Compound  System  Theory  Remark  Result
MeOH adsorbed on 4H-SiC(0001), with one OH on each top Si atom  coverage 1.02 per nm², intact  rev-vdW-DF2//r2SCAN+rVV10  not checked against measurements; an idealized termination  adsorption energy (negative if bound) -0.48 eV
MoO₂Br adsorbed on the Mo(110) surface precovered with 10.7 × 10^14 O atoms/cm²  in-plane cell area 1.12 nm²  rev-vdW-DF2  this method missed its lab check on clean surfaces; the layer rearranges into a higher form than its reference, and a lower one may exist; the layer has a lower arrangement that the search missed  adsorption energy E_ads (negative = bound) -3.95 eV
Hf(OiPr)4 adsorbed on amorphous HfO2 with 6.7 OH per nm²  adsorbed as the whole molecule, 0.42 per square nanometre  ωB97M-V//r2SCAN+rVV10  not checked against measurements; one small patch, and a learned potential made the glass; counts from the monomer, though the vapour can be largely dimers  adsorption energy (negative if bound) -3.54 eV
SiMe3(NHSiMe3) adsorbed on amorphous SiO2 with 4.1 F per nm²  coverage 0.69 per nm², intact  RPBE-D3//r2SCAN+rVV10  not checked against measurements; one small patch, and a learned potential made the glass; the surface is metastable, as it has a lower form  adsorption energy (negative if bound) -0.66 eV
SiF₄ adsorbed on OH-terminated amorphous InGaZnO₄ (6.9 OH nm⁻²)  adsorbed as the whole molecule, 0.86 per square nanometre  RPBE-D3//r2SCAN+rVV10  not checked against measurements; one small patch, and a learned potential made the glass; the surface is metastable, as it has a lower form; a bond of the surface opens  adsorption energy (negative if bound) -0.77 eV
Al(CH2CHCH2)(C2H5)2 adsorbed on Al/Ir-terminated IrAl(110)  -  rev-vdW-DF2  this method missed its lab check  adsorption energy E_ads (negative = bound) -2.94 eV; energy of formation from Al(s), CH₄(g) and H₂(g) 3.22 eV
imidazole adsorbed on W(110), with half a layer of O in threefold hollows (2×1)  coverage 0.88 per nm², intact  r2SCAN+rVV10  not checked against measurements; at best metastable, as a reacted form is lower in r2SCAN+rVV10  adsorption energy (negative if bound) -1.44 eV
Zr(MeCp)2Me(OMe) adsorbed on bare Cu(111)  adsorbed as the whole molecule, 0.67 per square nanometre  r2SCAN+rVV10  this method missed its lab check  adsorption energy (negative if bound) -1.21 eV
AlCl₃ adsorbate on dimerized Si₀.₅Ge₀.₅(100), 2×1 reconstruction, every dimer atom carrying exactly one Cl  adsorbed as the whole molecule, 0.82 per square nanometre  RPBE-D3//r2SCAN+rVV10  not checked against measurements; one random arrangement of the alloy; counts from the monomer, though the vapour can be largely dimers  adsorption energy (negative if bound) -0.41 eV
HF adsorbed on chlorinated rutile TiO2(110), with 2.6 terminal Cl and 2.6 bridging Cl per nm²  coverage 0.87 per nm², intact  HSE06-D3//r2SCAN+rVV10  not checked against measurements; depends on the slab's thickness  adsorption energy (negative if bound) -0.84 eV
TiI4 adsorbed on bare TiN(100)  coverage 0.86 per nm², intact  r2SCAN+rVV10  this method missed its lab check  adsorption energy (negative if bound) -4.49 eV
Br adatom on Si-terminated NbSi₂(10-12)  -  r2SCAN+rVV10//rev-vdW-DF2  the same calculation in rev-vdW-DF2 missed its lab check  adsorption energy E_ads (negative = bound) -3.37 eV; reaction energy of formation from gaseous HBr and gaseous H₂ -1.68 eV
AlH₂(acac) on Al/Ni-terminated NiAl(110)  acac: acetylacetonate  optB88-vdW//rev-vdW-DF2  the same calculation in rev-vdW-DF2 missed its lab check  adsorption energy E_ads (negative = bound) -1.84 eV; formation energy (reference phases: Al(s), CH₄(g), H₂O(g), H₂(g)) 2.05 eV
amorphous Al₂O₃ with 7.2 F per nm², with adsorbed CH₄  adsorbed as the whole molecule, 0.90 per square nanometre  RPBE-D3//r2SCAN+rVV10  not checked against measurements; one small patch, and a learned potential made the glass; the surface is metastable, as it has a lower form  adsorption energy (negative if bound) -0.23 eV
surface-bound CH₃CH₂CH₃ on silicon-terminated tetragonal MoSi₂(112)  -  optB88-vdW//rev-vdW-DF2  the same calculation in rev-vdW-DF2 missed its lab check  adsorption energy E_ads (negative = bound) -0.39 eV; reaction energy of formation from gaseous CH₄ and gaseous H₂ 0.94 eV
chd adsorbed on Si-terminated C49-TiSi2(021) (axes a < c < b)  chd: 1,3-cyclohexadiene  rev-vdW-DF2  this method missed its lab check  adsorption energy E_ads (negative = bound) -1.38 eV; reaction energy of formation from gaseous CH₄ and gaseous H₂ 5.17 eV
C₂H₂ adsorbed on RhSi(011) (MnP type, b < a < c setting) with Si termination  -  rev-vdW-DF2  this method missed its lab check  adsorption energy E_ads (negative = bound) -2.19 eV; reaction energy of formation from gaseous CH₄ and gaseous H₂ 2.31 eV
Si(OEt)4 adsorbed on Si(100)-(2×1), with one Cl on each dimer atom  adsorbed as the whole molecule, 0.85 per square nanometre  HSE06-D3//r2SCAN+rVV10  not checked against measurements  adsorption energy (negative if bound) -0.61 eV
cyclo[CH(SiH₃)CHCHCHCH]/TiSi(210) (Si termination, b < c < a)  -  r2SCAN+rVV10//rev-vdW-DF2  the same calculation in rev-vdW-DF2 missed its lab check  adsorption energy E_ads (negative = bound) -1.77 eV; formation energy referenced to gas-phase SiH₄, CH₄ and H₂ 4.99 eV
benzene adsorbed on bare RuO2(110)  adsorbed as the whole molecule, 0.85 per square nanometre  vdW-DF2  the same calculation in r2SCAN+rVV10 missed its lab check  adsorption energy (negative if bound) -0.03 eV
(CH3)3SiCl adsorbed on bare Co(0001)  adsorbed as the whole molecule, 1.19 per square nanometre  vdW-DF2  the same calculation in r2SCAN+rVV10 missed its lab check; at best metastable, as a reacted form is lower in r2SCAN+rVV10  adsorption energy (negative if bound) -0.41 eV
Ir(acac)3* on Ir(111) with 5.0 O* per nm²  1.61 nm² cell, acac: acetylacetonate  r2SCAN+rVV10//rev-vdW-DF2  the same calculation in rev-vdW-DF2 missed its lab check on clean surfaces  adsorption energy E_ads (negative = bound) -2.50 eV; shift in adsorption energy vs. the clean surface (positive if weaker) 0.56 eV
C₂H₄_ads on nickel (111)  -  RPBE//rev-vdW-DF2  the same calculation in rev-vdW-DF2 missed its lab check  adsorption energy E_ads (negative = bound) -0.24 eV; reaction energy of formation from gaseous CH₄ and gaseous H₂ 2.18 eV
CH₃NCNCH₃ on Si-terminated CoSi₂(111)  -  rev-vdW-DF2  this method missed its lab check  adsorption energy E_ads (negative = bound) -2.44 eV; formation energy referenced to gas-phase CH₄, NH₃ and H₂ 2.88 eV